With HSE, we obtain for rhombohedral BaSrTe2 (space group R3m, no. 160) a calculated band gap of 2.5 eV.

Calculations on triclinic Au2BaHfSSe3 (space group P1, no. 1) (on the lattice of BaAg2HfSe3S) with HSE yield a calculated band gap of 1.2 eV.